{"compound": "O3 adsorbed on the bare (111) facet of Pd", "system": "intact molecule, surface coverage 0.95 nm^-2", "method": "vdW-DF2", "remark": "at best metastable, as a reacted form is lower in r2SCAN+rVV10", "d_min(O_ads-Pd_surf) [Å]": 2.07}